WHf2VO8 [Pm], on the lattice of WTi2VO8 by LDA+U → magnetization M 0.17 Bohr magnetons per atom
ordered Hf0.5Zr0.5B [#123] by PBE → electronic density of states near the Fermi level (within about 0.2 eV) 0.573 states/eV per atom, mean carrier speed at the Fermi energy 6.437 10⁵ m/s
ordered Ge0.5Si0.5O2 [#150], at 3 GPa by HSE06@PBE → calculated lowest direct bandgap 6.119 eV
AgCo [#221] by EAM (force field) → cell volume per atom 14.2 Å3/atom
1T-HfS2 [P-3m1] by MACE-MPA-0+D3(BJ) (machine-learned potential) → lowest ω_opt(Γ) (< 0 if imaginary) 174.2 cm⁻¹
Ti5Si3 (pentatitanium trisilicide) [#193] by PBE+rVV10L → electronic density of states near the Fermi level (within about 0.4 eV) 0.691 states/eV per atom
Al2S3 [R-3] by LDA → cell volume per atom 17.1 Å3/atom
GaSbSeTe2 [#160] by PBE+D3(BJ) → ΔHf -0.21 eV per atom